Simulation summary

formula; space group; system; functional; remark; result
In-Ga-Zn oxide (amorphous, 1:3:6 metal atomic ratio); -; "O atom (bonded to 4 Zn; 3.71 Å from the defect) at an O vacancy (charge +2; the missing O was bonded to 2 Ga and 1 Zn; nearest metals Ga at 1.6 Å, Ga at 2.0 Å, Zn at 2.4 Å, Ga at 3.3 Å and Zn at 3.3 Å)"; HSE06 on r²SCAN geometries; "such values missed their lab check; a learned potential made the glass; includes a lasting rearrangement of the glass"; quadrupole coupling C_Q of ¹⁷O 2.09 MHz
HCOO adsorbed on Rh(111) precovered with 1.3 hfac per nm²; -; 1.57 nm² cell, hfac: hexafluoroacetylacetonate; rev-vdW-DF2; "this method missed its lab check on clean surfaces; the clean surface's cell may differ in width"; change in adsorption energy from the clean surface (positive if weaker) -0.12 eV
wurtzite Al0.67Sc0.33N(0001) capacitor with short-circuited Pt(111) electrodes; -; 8 cation planes thick, ordered alloy with zigzag chains of the rarer cation, fcc Pt strained to fit the film, abrupt single-domain model, with Nb in place of the metal of the electrode's first plane at its top interface; RPBE on r²SCAN+rVV10 geometries; "not checked against measurements; an electrode reconstructed; such voltages were far off in lab checks, mostly with the wrong sign"; built-in voltage (top electron barrier minus bottom, at zero displacement field) -0.70 V
β-Si3N4(0001) functionalized with 6.0 NH2 and 6.0 NH per square nanometer; -; "reaction N-Si(NCO)3* + NH3 → N-Si(NCO)2(NH2)* + HNCO (co-reactant's ligand exchange; following N-H* + Si(NCO)4 → N-Si(NCO)3* + HNCO; the grafted Si is bonded to one NH of the surface), 1.50 nm² cell"; transition-state theory on HSE06-D3(BJ)//r²SCAN+rVV10; "r2SCAN+rVV10 missed its lab check on barriers; a higher saddle may lie on the way; the products lie above the transition state"; "log10 of the rate of crossing the barrier in s⁻¹ (from the gas at 1 Torr, per free site, 100 °C) -1.7; log10 of the rate of crossing the barrier in s⁻¹ (from the gas at 1 Torr, per free site, 200 °C) -1.1; log10 of the rate of crossing the barrier in s⁻¹ (from the gas at 1 Torr, per free site, 300 °C) -0.8; log10 of the rate of crossing the barrier in s⁻¹ (from the gas at 1 Torr, per free site, 400 °C) -0.5; log10 of the rate constant of crossing the barrier in s⁻¹ (from the adsorbed state, 100 °C) 5.2; log10 of the rate constant of crossing the barrier in s⁻¹ (from the adsorbed state, 200 °C) 6.4"
a-InGaZnO4 (cooling rate 3 K/ps); -; In atom (bonded to 6 O at 2.07 to 2.30 Å), defect-free, quenched sample 6; LAK on r²SCAN geometries; "such values missed their lab check, which had only other elements; a learned potential made the glass"; quadrupole coupling C_Q of ¹¹⁵In 234 MHz
GaAs; F-43m; interstitial H atom at the Ga-type core of the Frank partial of vacancy character, Burgers vector 1/3⟨111⟩, line along ⟨110⟩, fault plane (111), lowest core structure found, one defect per 16.0 Å of line; dielectric-dependent r²SCAN hybrid on r²SCAN geometries; "the same calculation in r2SCAN missed its lab check in Si; includes the potential of a charged line, which depends on the cell"; binding energy to the dislocation (positive if they attract, charge +1) 1.36 eV
bare, unpassivated (-111) surface of the monoclinic polymorph of HfO2; -; "C atom (bonded to 3 H and C; one of 4 alike) of intact adsorbed Si(OEt)4, coverage 0.76 per nm²"; PBEsol ΔSCF on r²SCAN+rVV10 geometries; its lab check passed, but had no case like this; core-level C 1s binding energy (from the vacuum level of the adsorbate-free surface, calibrated to one measured line) 290.40 eV
AlAs; F-43m; B on Al's site at the As core of the 90° Shockley partial, Burgers vector 1/6⟨112⟩, line along ⟨110⟩, glide plane (111), core structure: glide set, with the double-period reconstruction, one defect per 16.1 Å of line; r2SCAN meta-GGA; not checked against measurements; transition level above the bulk valence band (0/-3, at the core) 1.01 eV
amorphous In-Ga oxide (In:Ga = 3:1); -; O atom (bonded to 4 In at 2.10 to 2.25 Å), defect-free, quenched sample 5; LAK on r²SCAN geometries; "such values missed their lab check; a learned potential made the glass"; quadrupole coupling C_Q of ¹⁷O -2.10 MHz
Si3H8* → SiH3SiH2* + SiH3* on tetragonal WSi2(112) (Si-terminated) with 4.0 N(CH3)2/nm² preadsorbed; -; 1.24 nm² cell; r²SCAN+rVV10//rev-vdW-DF2; not checked against measurements; reaction energy (each species adsorbed separately) -0.74 eV
hydroxylated β-Ga2O3(010) (5.8 terminal and 5.8 bridging OH/nm²) after adsorption of 5.8 HF/nm²; -; removal of one surface atom as H2O(g), 1.37 nm² cell; r²SCAN+rVV10; "not checked against measurements; an upper bound; the starting surface has a lower form"; removal energy (at the easiest site found, with any ligands taken from the surface) 0.98 eV
H-terminated Ge(001)-(2×1) except at the reaction site; -; "reaction PH2* + H* → PH* + H2(g) (elimination from an adsorbed fragment; the group's H leaves with the other site's H) at neighbouring atoms of two dimers in one row (Ge-PH2 and Ge-H), 2.56 nm² cell"; r²SCAN+rVV10; -; zero-point correction to the activation barrier -0.13 eV
HF2⁻/NH4⁺ etching of the Si-H bond of SiH3-H in water; -; 3 further explicit waters, etchant at 1 mol/L, its parts already together, associative path; DLPNO-CCSD(T)/CBS//B3LYP-D4 plus ωB97M-V/SMD solvation; this method missed its lab check; "Gibbs energy of the reactant complex relative to the separated reactants (25 °C) 25.3 kJ/mol; Gibbs energy of the first transition state relative to the separated reactants (Si-F forms and 2 H transfers, 25 °C) 80.4 kJ/mol; Gibbs energy of the intermediate relative to the separated reactants (adduct, 25 °C) 70.4 kJ/mol; Gibbs energy of the second transition state relative to the separated reactants (Si-H breaks and H transfer, 25 °C) 78.5 kJ/mol; Gibbs energy of the product complex relative to the separated reactants (25 °C) -57.5 kJ/mol"
gas-phase protolysis Nb((CH3)3CN)(N(CH3)2)3 + CH3CH(CH3)OH → Nb(CH3CH(CH3)O)((CH3)3CN)(N(CH3)2)2 + HN(CH3)2; -; -; r²SCAN-D4//ωB97X-D3(BJ); the same calculation in ωB97M-V missed its lab check on activation energies; activation enthalpy at 298 K (from separated reactants, singlet path) -35.1 kJ/mol
isolated Nb adatom on Au(111); -; -; GGA-PBEsol; "the same calculation in r2SCAN+rVV10 missed its lab check on metal adatoms; the adatom is metastable, as it's lower once it enters or rearranges the surface"; adsorption energy from the free atom (negative if bound) -4.228 eV
aluminum-assisted abstraction MoF6* + Al* → MoF5* + AlF* on Mo(321) precovered with 5.4 Al per nm²; -; 1.11 nm² cell; optB88-vdW//rev-vdW-DF2; "the same calculation in rev-vdW-DF2 missed its lab check on clean surfaces' barriers; a lower minimum lies just before the saddle; further bonds break past the saddle"; activation barrier from the separately adsorbed reactants 0.20 eV